Task: estimate the DFT (r2SCAN) result for InAlP$_{2}$ (space group P-4m2) in which Ge replaces 6.25% of the Al atoms (6.8×10²⁰ cm⁻³) (ordered alloy, periodic array of neutral dopants, at the undoped r2SCAN lattice, no spin-orbit coupling) (remark: not checked against measurements).
Answer: atom-projected weight of Ge at the conduction band edge E$_{C}$ 2.8 % and exchange splitting of the conduction band minimum (minority minus majority spin) 0.015 eV